First-principles data

Within transition-state theory on ωB97M-V//r2SCAN+rVV10 with a CCSD(T) cluster correction, the reaction SiH2* → Si* + H2(g) (elimination from an adsorbed fragment; the group's H leaves with one of its own H atoms) bridging neighbouring atoms of two dimers in one row (Si and Si) on otherwise H-terminated Si(001)-(2×1) (2.36 nm² cell) (remark: not checked against measurements) is found to have a log10 of the rate constant in s⁻¹ at 400 °C of -1.8, a log10 of the rate constant in s⁻¹ at 600 °C of 1.7, a log10 of the rate constant in s⁻¹ at 800 °C of 4.0 and a log10 of the rate constant in s⁻¹ at 1000 °C of 5.5.
The reaction O-H* + VO(OiPr)3 → O-VO(OiPr)2* + iPrOH (first ligand exchange) on α-cristobalite SiO₂(101) surface with a single-silanol density of 4.9 nm⁻² (1.63 nm² cell) was studied in transition-state theory on ωB97M-V//r2SCAN+rVV10 (remark: r2SCAN+rVV10 missed its lab check on barriers), where its log10 k (s⁻¹) for barrier crossing from the adsorbed state, 100 °C equals 1.8, its log10 k (s⁻¹) for barrier crossing from the adsorbed state, 200 °C equals 4.0, its log10 k (s⁻¹) for barrier crossing from the adsorbed state, 300 °C equals 5.4 and its log10 k (s⁻¹) for barrier crossing from the adsorbed state, 400 °C equals 6.4.
The reaction H2O(g) → OH* + H* (dissociative adsorption; OH goes to the Si atom and H to the Ge atom) at the two atoms of one dimer (bare Si and bare Ge) on otherwise H-terminated Si(001)-(2×1) (2.36 nm² cell) was studied in transition-state theory on HSE06-D3(BJ)//r2SCAN+rVV10 (remark: r2SCAN+rVV10 missed its lab check on barriers), where its log10 k (s⁻¹) for barrier crossing from the adsorbed state, 800 °C equals 11.0 and its log10 k (s⁻¹) for barrier crossing from the adsorbed state, 1000 °C equals 11.2.